Within optB88-vdW//rev-vdW-DF2, the dissociation of adsorbed Ru(CH₂CHCH₂)₂ into adsorbed Ru(CH₂CHCH₂)(CH₂CCH₂) and H on Ru(0001) (remark: the same calculation in rev-vdW-DF2 missed its lab check) is found to have an intrinsic activation energy of the surface step, from the adsorbed reactant of 0.48 eV.
Within optB88-vdW//rev-vdW-DF2, the reaction MoCl5* → MoCl4* + Cl* on Mo(110) precovered with 14.3 Al per nm² (1.12 nm² cell) (remark: the same calculation in rev-vdW-DF2 missed its lab check on clean surfaces' barriers; it may split as it lands) is found to have an intrinsic activation energy of the surface step, from the adsorbed reactant of 0.05 eV.
the reaction Ir(acac)(CO)2* → Ir(acac)(CO)* + CO* on Ir(111) precovered with 5.6 CO per nm² (1.61 nm² cell, acac: acetylacetonate) was studied in optB88-vdW//rev-vdW-DF2 (remark: the same calculation in rev-vdW-DF2 missed its lab check on clean surfaces' barriers), where its intrinsic activation energy of the surface step, from the adsorbed reactant equals 0.60 eV, its transition-state energy relative to the gas-phase reactant equals -1.56 eV and its transition-state energy relative to that on the clean surface, both referenced to the gas phase equals 0.99 eV.
Within RPBE//rev-vdW-DF2, the Rh(hfac)(CO)₂* → Rh(hfac)(CO)* + CO* step on a rhodium(111) surface precovered with 11.4 aluminum atoms per nm² (1.57 nm² cell, hfac: hexafluoroacetylacetonate) (remark: the surface itself rearranges; it may split as it lands; the layer has a lower arrangement that the search missed; the search may have missed a lower arrangement of the layer) is found to have an intrinsic activation energy of the surface step, from the adsorbed reactant of 0.57 eV.